Calculated properties

ωB97M-V//r2SCAN+rVV10 with a CCSD(T) cluster correction predicts that the etch step (*O)2SiF(OH) + HF(g) + H2O(g) → (*O)2SiF2 + H2O(g) + H2O(g) (HF replacing OH, with H2O as the proton's relay) on amorphous SiO2 surface bearing 4.1 OH per square nanometre (at a site where one Si atom starts bonded to F at 1.59, O at 1.59, O at 1.61, O at 1.63 Å, 1.45 nm² cell) (remark: not checked against measurements; one patch of a glass that a learned potential made; one site of one small amorphous model; the reference surface relaxed to a lower form; the surface is metastable, as it has a lower form) has a ΔEco-ads of the two molecules prior to reaction (negative means binding) of -1.16 eV and an overall reaction energy, separated reactants to separated products of -0.28 eV.

RPBE//r2SCAN+rVV10 gives the etch step (*Si)GeH3 + HF(g) + H2O(g) → *SiH + GeH3F(g) + H2O(g) (HF breaking the last Ge-Si back bond, with H2O as the proton's relay) on H-terminated Si(111) (one H per surface Si atom) (1.15 nm² cell) (remark: not checked against measurements) a pre-reaction coadsorption energy of the two molecules (negative values indicate binding) of -0.21 eV, an overall reaction energy (isolated reactants to isolated products) of -0.22 eV, an energy change on forming the adsorbed products from the separated reactants of -0.13 eV and an E_des (both gaseous products together) of -0.09 eV.

RPBE//r2SCAN+rVV10 gives the etch step (*Ge)3GeH + H2O(g) + H2O(g) → (*Ge)2GeH(OH) + *GeH + H2O(g) (H2O breaking the Ge-Ge back bond, with a second H2O as the proton's relay) on H-terminated Ge(111) (one H per surface Ge atom) (1.25 nm² cell) (remark: not checked against measurements) a pre-reaction coadsorption energy of the two molecules (negative values indicate binding) of 0.03 eV, an overall reaction energy (isolated reactants to isolated products) of 1.34 eV, an energy change on forming the adsorbed products from the separated reactants of 1.34 eV and a desorption energy of the gas-phase product of 0.01 eV.

HSE06-D3(BJ)//r2SCAN+rVV10 gives the etch step (*N)2(*NH)SiF + HF(g) + H2O(g) → (*N)2SiF2···*NH2 + H2O(g) (HF adding across the Si-N back bond (to *NH), with H2O as the proton's relay) on β-Si3N4(0001) with 6.0 OH and 6.0 NH per nm² (1.50 nm² cell) (remark: not checked against measurements; the surface is metastable, as it has a lower form) a pre-reaction coadsorption energy of the two molecules (negative values indicate binding) of -1.12 eV, an overall reaction energy (isolated reactants to isolated products) of 0.36 eV, an energy change on forming the adsorbed products from the separated reactants of -0.07 eV and a desorption energy of the gas-phase product of 0.43 eV.

rev-vdW-DF2//r2SCAN+rVV10 gives the etch step *Hf + *NH2 + HF(g) + H2O(g) → *Hf-F + H2O(g) + NH3(g) (HF turning NH2 into NH3, with H2O as the proton's relay) on aminated monoclinic HfO2(001), with 3.8 bridging NH2 and 3.8 bridging OH per nm² (1.06 nm² cell) (remark: not checked against measurements; the surface is metastable, as it has a lower form) a ΔEco-ads of the two molecules prior to reaction (negative means binding) of -1.03 eV, an overall reaction energy, separated reactants to separated products of -0.32 eV, a minimum ΔE_rxn over the sites sampled (separated reactants → separated products) of -1.03 eV and an energy of the adsorbed product state with respect to the separated reactants of -1.95 eV.